First-principles data

Calculations on Zn5 cluster on Ir(111) (unreacted with the surface) with r2SCAN+rVV10 (remark: this method missed its lab check) yield a heaped or upright minus flat-lying energy difference of 0.62 eV.
With r2SCAN+rVV10, we obtain for Mg2 cluster on Al(111) (unreacted with the surface) (remark: this method missed its lab check) a heaped or upright minus flat-lying energy difference of 0.98 eV.
With RPBE, we obtain for a 4-atom Pt cluster on bare RuAl(110) (unreacted with the surface) (remark: the same calculation in r2SCAN+rVV10 missed its lab check; a larger cell may hold a lower, longer shape) a heaped or upright minus flat-lying energy difference of 1.18 eV.
Calculations on an adsorbed Mn_4 cluster on the clean (001) surface of C54-type TiSi₂ (unreacted with the surface) with PBEsol (remark: the same calculation in r2SCAN+rVV10 missed its lab check; rests on an intact structure that is metastable against reacting with the surface; its magnetic state differs between methods; the thin slab distorts; the surface is metastable, as it has a lower form) yield a heaped or upright minus flat-lying energy difference of 1.21 eV.
With r2SCAN+rVV10, we obtain for the clean RuO₂(110) surface with an adsorbed Au_4 cluster (unreacted with the surface) (remark: this method missed its lab check; the slab's magnetism may be an artefact) a heaped or upright minus flat-lying energy difference of 0.35 eV.
Calculations on In5 cluster on Ag(111) (unreacted with the surface) with PBEsol (remark: the same calculation in r2SCAN+rVV10 missed its lab check; a larger cell may hold a lower, longer shape) yield a heaped or upright minus flat-lying energy difference of 0.56 eV.
Calculations on a cluster of 6 Re atoms on a MoSe₂ monolayer (unreacted with the surface) with HSE06+D3(BJ)//r2SCAN+rVV10 (remark: the same calculation in r2SCAN+rVV10 missed its lab check) yield a heaped or upright minus flat-lying energy difference of -2.90 eV.
With rev-vdW-DF2, we obtain for a 3-atom Bi nanocluster on a bare rutile TiO₂(110) support (unreacted with the surface) (remark: the same calculation in r2SCAN+rVV10 missed its lab check; depends on the slab's thickness) a heaped or upright minus flat-lying energy difference of 1.08 eV.
With PBEsol, we obtain for a 4-atom Pd nanocluster on the (101) face of α-cristobalite SiO₂ carrying 2.4 Me3SiO groups/nm² and 2.4 OH groups/nm² (unreacted with the surface) (remark: the same calculation in r2SCAN+rVV10 missed its lab check; may include a change of the surface itself; an atom lies within the surface; the flat form isn't level) a heaped or upright minus flat-lying energy difference of -0.30 eV.
With PBEsol, we obtain for a 2-atom Sn cluster on β-Si3N4(10-10) with 4.5 NH2 and 4.5 NH per nm² (unreacted with the surface) (remark: the same calculation in r2SCAN+rVV10 missed its lab check; may include a change of the surface itself) a heaped or upright minus flat-lying energy difference of 0.72 eV.
With rev-vdW-DF2, we obtain for a 4-atom Mg cluster on Si(111), with one CH3 on each top Si atom (unreacted with the surface) (remark: the same calculation in r2SCAN+rVV10 missed its lab check) a heaped or upright minus flat-lying energy difference of -0.37 eV.
With RPBE, we obtain for a 6-atom Zn cluster on bare θ-TaN(0001), ending in Ta (unreacted with the surface) (remark: the same calculation in r2SCAN+rVV10 missed its lab check; a larger cell may hold a lower, longer shape) a heaped or upright minus flat-lying energy difference of 0.33 eV.
With PBEsol, we obtain for a 6-atom Zn cluster on W(110), with half a layer of O in threefold hollows (2×1) (unreacted with the surface) (remark: the same calculation in r2SCAN+rVV10 missed its lab check; a larger cell may hold a lower, longer shape; the flat form isn't level) a heaped or upright minus flat-lying energy difference of 0.24 eV.